Calculated properties

gaseous AlCl3(PH3)⁻, doublet, anion of: trichloro(phosphine)aluminium
functional: ωB97X-D3(BJ)
largest Cl–Al–P bond angle: 117 degrees